r²SCAN gives a neutral magnesium antisite on the sodium site in ordered K0.5Na0.5MgBi (P4mm) (24-atom supercell, elemental reference states) a formation energy of 1.6 eV.
HSE gives a neutral titanium monovacancy in Cu2TiGe (P4/mmm) (32-atom supercell, elemental reference states) (remark: doubtful: it includes the strain energy of another functional's geometry) a formation energy of 2.6 eV.
AM05 predicts that neutral copper in an interstitial position in Pb6STe5 (P-1) (24-atom supercell, elemental reference states) (remark: doubtful: it includes the strain energy of another functional's geometry) has a formation energy of 0.9 eV.
r²SCAN predicts that a neutral tin monovacancy (site 5 of 6) in ordered Sn0.6Si0.4 (Cm) (silicon-rich, 30 atoms/cell) has a formation energy of 1.5 eV.
DFT-LDA predicts that a neutral titanium interstitial in Sn3TiS6Se2 (P-3m1) (36-atom supercell, elemental reference states) (remark: doubtful: it includes the strain energy of another functional's geometry) has a formation energy of -2.0 eV.
WC gives a neutral indium monovacancy (site 3 of 3) in ordered In0.6Al0.4P0.8Sb0.2 (Cm) (30-atom supercell, elemental reference states) (remark: doubtful: it includes the strain energy of another functional's geometry) a formation energy of 3.9 eV.
r²SCAN predicts that a neutral platinum monovacancy (next to 12 Pt) in Pt3Mo (P4/mmm) (molybdenum-rich, 36 atoms/cell) has a formation energy of 1.0 eV.
GGA-PBEsol gives a neutral Hf-on-Fe antisite (14-fold site) in Hf3TaFe4 (P4/mmm) (32-atom cell, from the pure elements) a formation energy of 2.3 eV.
r2SCAN+SOC predicts that a neutral Bi-on-Sc antisite in Sc2Sn3Bi (I41/amd) (24-atom cell, from the pure elements) (remark: doubtful: it includes the strain energy of another functional's geometry) has a formation energy of 2.9 eV.
BEEF-vdW predicts that neutral nitrogen in an interstitial position in Pd4Hf3Mg (P4/mmm) (32-atom supercell, elemental reference states) (remark: doubtful: it includes the strain energy of another functional's geometry) has a formation energy of -1.3 eV.
r²SCAN predicts that a neutral ytterbium monovacancy in AlB2-type ytterbium diboride (boron-rich, 54 atoms/cell) has a formation energy of 2.4 eV.
r²SCAN gives a neutral ruthenium monovacancy (site 3 of 3) in Al6CoRu5 (P4/mmm) (24-atom supercell, elemental reference states) a formation energy of 1.5 eV.
GGA-PBEsol gives a neutral selenium antisite on the cobalt site in PdCo4Se8 (I-4m2) (26-atom supercell, elemental reference states) a formation energy of 1.9 eV.
HSE gives a neutral nickel monovacancy in Ni2Nb (I4/mmm) (nickel-rich, 27 atoms/cell) (remark: doubtful: it includes the strain energy of another functional's geometry) a formation energy of 2.0 eV.
MS1 predicts that a neutral Zn vacancy (next to 1 Se and 3 Te) in Zn5SSe2Te2 (Cm) (30-atom cell, from the pure elements) (remark: doubtful: it includes the strain energy of another functional's geometry) has a formation energy of 2.5 eV.
MACE-MPA-0 (machine-learned potential) gives a neutral silver monovacancy (next to 8 Ag and 4 Au) in Ag3Au (C2/m) (silver-rich, 36 atoms/cell) a formation energy of 0.7 eV.